Simulation summary

r²SCAN+rVV10 on rev-vdW-DF2 geometries predicts that an ordered monolayer of the alkyne C12H5F17 (R-C≡CH → RCC* + ½ H2, R = 1H,1H,2H,2H-perfluorodecyl) on bare Ir(111) (2.62 molecules per nm², 1 per cell) (remark: not checked against measurements) has a work function Φ of the uncoated substrate of 5.65 eV.